- Mg2Be5Se2I10 [P1]: DFT (r2SCAN) magnetic moment 0.00 μB per atom
- CaCu4P2 [P42/mnm]: r²SCAN+rVV10 magnetic moment 0.00 μB per atom